Crystal  Space group  Functional  Calculated smallest direct gap [eV]
magnesium metavanadate  C2/m  PBE+D2  2.721